hydroxylated α-Al2O3(0001) slab carrying 15.3 bridging OH groups per square nanometer of surface, surface O atom (bonded to H and 2 Al, and to Hf of the adsorbate; donating 2 H bonds to O; 0.1 Å above the adsorbate-free surface's top heavy atom; one of 2 alike) beside the adsorbed product of the step O-H* + Hf(NEt2)4 → O-Hf(NEt2)3* + HNEt2, adsorption density 0.73 nm⁻² / HSE06 ΔSCF on r²SCAN+rVV10 geometries (remark: its lab check passed, but had no case like this; the product may have lower forms) / binding energy Eb of the oxygen 1s level with respect to the vacuum level of the surface without adsorbates (calibrated to one measured line) 535.64 eV / O 1s CLS relative to the substrate component 1.48 eV
(101)-oriented α-cristobalite SiO2 with a single-silanol surface concentration of 4.9 × 10¹⁴ cm⁻², surface O atom (bonded to Si, and to Si of the adsorbate; level with the adsorbate-free surface's top heavy atom) beside the adsorbed product of the step O-H* + SiH2I2 → O-SiH2I* + HI, adsorption density 0.61 nm⁻² / HSE06 ΔSCF on r²SCAN+rVV10 geometries (remark: its lab check passed, but had no case like this; the product may have lower forms) / binding energy Eb of the oxygen 1s level with respect to the vacuum level of the surface without adsorbates (calibrated to one measured line) 538.00 eV / O 1s CLS relative to the substrate component 0.05 eV